First-principles data

(20-1) Rb5Sb2P2 surface (space group C2/m); r²SCAN (remark: perhaps lowered by a distortion); γ_surf: 0.21 J m-2
(11-20) Rh3CuAl2 surface (space group P-3m1); r²SCAN; γ_surf: 2.19 J m-2
(310) Mn8Co surface (space group I4/mmm); r²SCAN; γ_surf: 1.80 J m-2
BeCN2 (space group I-4m2), (100) surface; r²SCAN; γ_surf: 0.51 J m-2
(001) C6Te2F12 surface (space group P21/c); r²SCAN; γ_surf: 0.03 J m-2
(001) RbTlHfSe3 surface (space group P21/m); r2SCAN+rVV10; γ_surf: 0.20 J m-2
(211) Mn2ScO6 surface (space group P42/mnm); r²SCAN; γ_surf: 0.58 J m-2
vysotskite (PdS), (120) slab; r²SCAN; γ_surf: 0.89 J m-2